YPb2 [Cmcm]
functional: MACE-MPA-0 (machine-learned potential)
formation enthalpy: -0.4 eV/atom
observed: YPb2 (phase not stated): formation enthalpy -0.3859 eV/atom (direct isoperibol calorimetry)

VWS₃Se [R3m, rhombohedral]
functional: r2SCAN+D3(BJ)
remark: doubtful: it includes the strain energy of another functional's geometry
formation enthalpy: -1.0 eV/atom

LaPtGeN [P4/nmm, tetragonal]
functional: PET-OMat-S (machine-learned potential)
formation enthalpy: -1.0 eV/atom

RaMoF6 [R-3m]
functional: mBEEF
remark: doubtful: it includes the strain energy of another functional's geometry
formation enthalpy: -3.3 eV/atom